{"compound": "CrHfTiO7", "space_group": "P2/c", "method": "r²SCAN+rVV10", "volume [Å^3/atom]": 12.9}
{"compound": "Cu2Ge2MoTe5", "space_group": "P1", "system": "no spin", "method": "r²SCAN+rVV10", "formation enthalpy [eV atom⁻¹]": -0.12}
{"compound": "Cr5B4", "space_group": "No. 115", "method": "r²SCAN", "calculated energy gap [eV]": 0.00}
{"compound": "MnGa3", "space_group": "P42/mnm", "method": "r²SCAN", "formation enthalpy [eV atom⁻¹]": -0.09}
{"compound": "HfFeGa", "space_group": "P-62m", "method": "r²SCAN", "site magnetic moment (max.) [μB]": 2.84, "μ_0M_s [T]": 0.59, "modulus of the electron spin polarization P(E_F) [%]": 18, "lowest energy among non-FM spin configurations, referenced to FM [meV per magnetic atom]": 17.7}
{"compound": "AlAsO4", "space_group": "No. 82", "method": "diffusion Monte Carlo on cohesion (with LDA's fixed nodes, against r²SCAN+rVV10)", "diffusion Monte Carlo correction to the cohesive energy [eV atom⁻¹]": -0.02}
{"compound": "Hf4Ir3Cu", "space_group": "Pm", "system": "(011) surface", "method": "r²SCAN", "specific surface energy [J m-2]": 2.09}
{"compound": "HfCdMgLi2O5", "space_group": "No. 5", "method": "the RPA on the volume (on r²SCAN's orbitals)", "RPA equilibrium volume [Å^3/atom]": 10.55}